| formula | system | method | remark | result |
|---|---|---|---|---|
| self-trapped holes (a peroxide at charge +2) in amorphous In-Zn oxide (In:Zn = 5:1) | within a few Å of an O site at the VBM, originally bonded to In (2.16 Å), In (2.16 Å), In (2.25 Å), In (2.49 Å), EF at the CBM, against the perfect film | DD-PBE0 | a learned potential made the glass; not checked against measurements, and a related check on crystals missed; one site in one model | energy required to form the defect in charge state +2 2.76 eV |
| Si on Al's site near the interface of amorphous Al2O3 on amorphous SiO2 | 1.7 Å into the amorphous Al2O3 from interface 2, at a site bonded to 4 O, Fermi level at the VBM of amorphous Al2O3, against Si and fcc Al | r²SCAN | one site in one model; not checked against measurements | formation energy of the 0 charge state 3.13 eV |
| NH2NH_ad on the iridium (211) facet already bearing Cp ligands at a surface density of 1.6 nm⁻² | in-plane cell area 1.82 nm² | optB88-vdW//rev-vdW-DF2 | the same calculation in rev-vdW-DF2 missed its lab check on clean surfaces | formation energy ΔEf with respect to gaseous NH3 and H2 0.33 eV |
| molecular O2 interstitial defect in amorphous GaZnO (Ga/Zn = 2/1) | at the edge of a void, where it stays an S = 1 O2 molecule at net charge 0, neither O attached to a metal, electron chemical potential at the CBM, O2 gas reservoir | HSE | a learned potential made the glass; not checked against measurements, and a related check on crystals missed; without dispersion; one site in one model | energy required to form the defect in charge state 0 0.46 eV; energy required to form the defect in charge state -1 0.06 eV; energy required to form the defect in charge state -2 -0.85 eV |
| CH3N(CH3)CH2CHN(CH3)CH3 on Al-terminated NiAl(100) | - | rev-vdW-DF2 | this method missed its lab check | ΔEf (vs. CH4(g), NH3(g), H2(g)) 3.84 eV |
| CH3CH(CH3)NC(CH2)NCH(CH3)CH3 adsorbed on the Co/Si-terminated CoSi2(110) surface | - | rev-vdW-DF2 | this method missed its lab check | ΔEf (vs. CH4(g), NH3(g), H2(g)) 5.71 eV |
| CH2CH adsorbed on the Al/Ru-terminated RuAl(110) surface | - | optB88-vdW//rev-vdW-DF2 | the same calculation in rev-vdW-DF2 missed its lab check; some starts fell apart, so it may be short-lived | formation energy ΔEf with respect to gaseous CH4 and H2 1.51 eV |
| near-interface Al_Zr in an a-ZrO2/a-Al2O3 stack | 2.7 Å into the amorphous ZrO2 from interface 1, at a site bonded to 8 O, Fermi level at the VBM of amorphous ZrO2, against fcc Al and hcp Zr | r²SCAN | one site in one model; not converged with the cell's size; not checked against measurements | formation energy of the -1 charge state 4.95 eV |